Calculated properties

compound, space group, method, plasma energy of the free electrons [eV]
Mo4 Ta1, "I4/mmm, #139", "r²SCAN, from the optical spectrum", 6.54